DFT (r2SCAN) run on Pb3P4O13 (P-1) finished: E_form = -2.2 eV/atom
r2SCAN+U run on La15Ni8O32 (Cm) finished: E_form = -2.9 eV/atom
DFT (r2SCAN) run on Li2HgSnF8 (Cmmm) finished: E_form = -2.6 eV/atom
DFT (r2SCAN) run on CuIn5 (I4/mcm) finished: E_form = 0.0 eV/atom